Formula & Symmetry & Functional & Result \\
\hline
Ba3AlS4Br & Pnma & r²SCAN+rVV10 & E_above_hull 0.0 meV per atom; cohesive energy 4.95 eV atom⁻¹; volumetric mass density 4.27 g cm⁻³ \\
M-type GdTaO4 & C2/c & r2SCAN meta-GGA & bulk modulus 158 GPa \\
Ba3Mg2Sn9 intermetallic & Immm & r2SCAN meta-GGA & lightness (L*) 81; CIELAB red-green coordinate a* 1; b* (CIELAB color) 0.00; chroma (C*_ab) 1 \\
MgCr2S4 & Fd-3m & r2SCAN meta-GGA & mean combined spin moment of each Cr atom and the polarization it induces 3 μ_B \\
thallium copper mercury chloride Tl2CuHgCl5 & Cmc21 & r²SCAN+rVV10 & E_above_hull 24 meV per atom; cohesive energy 2.75 eV atom⁻¹; volumetric mass density 6.09 g cm⁻³; SOC-corrected formation energy -0.916 eV atom⁻¹ \\
SrPt4Ga2Al intermetallic & R-3m & r2SCAN meta-GGA & ε_2 at 3 eV excluding the intraband (Drude) term 7.8; ε_2 at 5 eV excluding the intraband (Drude) term 5.8 \\
strontium nickel germanide SrNiGe2 & Cmcm & r2SCAN meta-GGA & lightness (L*) 70; CIELAB red-green coordinate a* 5; b* (CIELAB color) 3; chroma (C*_ab) 6 \\
K2SiO2(OH)2·5H2O & P21 & r²SCAN+rVV10 & electron m* at 26° relative to [10−1] 0.53 mₑ; electron mass transverse to that direction 0.51 mₑ \\
CaMgAg2 intermetallic & P4/mmm & r2SCAN meta-GGA & R(450 nm) 77 %; R(550 nm) 79 %; R(633 nm) 78 %; R(650 nm) 77 % \\
strontium ruthenium rhodium silicide Sr2RuRh3Si4 & P-4m2 & r2SCAN meta-GGA & worst-axis resistivity scaling figure of merit ρ_0 × λ 22.7 ×10⁻¹⁶ Ω m² \\
TiCrPd6 intermetallic & P4/mmm & r2SCAN meta-GGA & number of 3d electrons per titanium atom in filled states 2.6; occupied Ti 3d band center relative to the Fermi level -2.58 eV; number of 3d electrons per chromium atom in filled states 4.8; occupied Cr 3d band center relative to the Fermi level -1.61 eV; number of 4d electrons per palladium atom in filled states 9.3; occupied Pd 4d band center relative to the Fermi level -2.95 eV \\
lithium cobalt oxide LiCo2O4 & C2/c & r²SCAN+U & m_e* at 22° from the (100) plane normal 6.6 mₑ; electron effective mass m_e* at 22° from c 10 mₑ; electron m* (∥ b) 11 mₑ \\
ZrGeO4 & I41/amd & GW (G₀W₀@r²SCAN) & computed minimum direct energy gap 6.89 eV; quasi-particle pole strength at the valence band top 0.77; Z factor at the conduction band edge 0.83; computed SOC-corrected band gap 6.90 eV; computed minimum direct band gap with spin-orbit coupling 6.90 eV \\
cesium potassium lead chloride CsKPb2Cl6 & R3 & r²SCAN+rVV10 shifted to the HSE06 gap & refractive index perpendicular to the c axis at 589 nm 1.95; refractive index n_c at 589 nm 1.93 \\
CsCeZnS3 & Cmcm & r²SCAN+rVV10 shifted to the HSE06 gap & refractive index n_a at 589 nm 2.09; index of refraction for b-polarized light (589 nm) 1.98; refractive index n_c at 589 nm 2.08 \\
calcium rhodium gallium boride Ca2Rh5GaB2 & P4/mbm & r2SCAN meta-GGA & number of 4d electrons per rhodium atom in filled states 8.4; occupied Rh 4d band center relative to the Fermi level -2.64 eV; number of 4s electrons per gallium atom in filled states 1.1; occupied Ga 4s band center relative to the Fermi level -6.91 eV; number of 4p electrons per gallium atom in filled states 2.3; occupied Ga 4p band center relative to the Fermi level -3.07 eV \\
potassium chloride KCl2 & C2/m & r²SCAN+rVV10 & enthalpy of formation -1.6 eV atom⁻¹ \\
La2YInO6 & P21/c & r2SCAN meta-GGA & number of 5d electrons per lanthanum atom in filled states 1.2; normalized first moment of the occupied La 5d projected density of states about the VBM -1.94 eV; number of 4f electrons per lanthanum atom in filled states 0.2; normalized first moment of the occupied La 4f projected density of states about the VBM -1.16 eV; number of 4d electrons per yttrium atom in filled states 1.2; normalized first moment of the occupied Y 4d projected density of states about the VBM -1.96 eV \\
C13H9BF2N2S & Cc & r²SCAN+rVV10 & E_above_hull 220 meV per atom; cohesive energy 5.35 eV atom⁻¹; volumetric mass density 1.59 g cm⁻³ \\
CuCo2Fe3(PO4)6 & P1 & r²SCAN+U & Cu local moment -1.07 μ_B \\
K3TbGe3O8(OH)2 & Pnma & r2SCAN meta-GGA & electric field gradient (EFG) V_zz at hydrogen nuclei 2.66 ×10²¹ V/m²; quadrupole asymmetry parameter for hydrogen 0.10; abs(C_Q) for H 0.184 MHz; highest NQR transition frequency for H 0.142 MHz \\
Sc2In intermetallic & P-62m & r2SCAN meta-GGA & ε_2 at 0.5 eV excluding the intraband (Drude) term 33; ε_2 at 0.75 eV excluding the intraband (Drude) term 18; ε_2 at 1 eV excluding the intraband (Drude) term 22; ε_2 at 1.25 eV excluding the intraband (Drude) term 24; ε_2 at 1.5 eV excluding the intraband (Drude) term 26; ε_2 at 2 eV excluding the intraband (Drude) term 14 \\
scandium selenide ScSe & P63/mmc & r2SCAN meta-GGA & plasma energy 3.63 eV; rms Fermi velocity ⟨v_F²⟩^(1/2) 4.19 ×10⁵ m/s; ρ_0 × λ 16.5 ×10⁻¹⁶ Ω m²; minimum unscreened plasma frequency 3.12 eV; maximum plasma energy ħω_p 4.47 eV; ρλ product along the best axis 10.7 ×10⁻¹⁶ Ω m² \\
Ta4AlC2S & P-6m2 & r2SCAN meta-GGA & worst-axis resistivity scaling figure of merit ρ_0 × λ 69.9 ×10⁻¹⁶ Ω m² \\
ordered Y3Mg1.5Zn0.5 & P21/m & r2SCAN meta-GGA & g(E_F) 0.94 per eV per atom \\
yttrium indium gallium bromide YInGa2Br6 & R3 & r²SCAN+rVV10 & number of 4d electrons per yttrium atom in filled states 1.7; number of 5s electrons per indium atom in filled states 1.9; normalized first moment of the occupied In 5s projected density of states about the VBM -2.40 eV; number of 5p electrons per indium atom in filled states 0.8; number of 4s electrons per gallium atom in filled states 1.9; normalized first moment of the occupied Ga 4s projected density of states about the VBM -3.15 eV \\
palladium titanium sulfide PdTi2S4 & Fd-3m & r2SCAN meta-GGA & magnetic moment 0.0 μ_B/atom \\
La2Pd3Ag6 & P-62m & r2SCAN meta-GGA & R(450 nm) 48 %; R(550 nm) 46 %; R(633 nm) 55 %; R(650 nm) 55 % \\
LiPaNi4 intermetallic & F-43m & r2SCAN meta-GGA & R(450 nm) 58 %; R(550 nm) 54 %; R(633 nm) 56 %; R(650 nm) 57 % \\
RbLiPaCl6 & P-31c & r²SCAN+rVV10 shifted to the HSE06 gap & refractive index perpendicular to the c axis at 589 nm 1.64; refractive index n_c at 589 nm 1.63 \\
CuZn6Al2 & C2/m & r2SCAN meta-GGA & free-carrier plasma energy without interband screening 6.61 eV; lowest bare plasma energy over all polarisations 6.41 eV; lowest plasmon energy ħω_pl 13.27 eV; negative of the ratio of the real to the imaginary part of the permittivity at 633 nm 0.54; solar absorptivity of the opaque material 23 %; visible light transmittance of a 10 nm film 9 % \\
lanthanum magnesium antimonide LaMg5Sb4 & P-3m1 & r²SCAN+rVV10 & d_NN(Mg–Sb) 2.82 Å; d_NN(La–Sb) 3.30 Å \\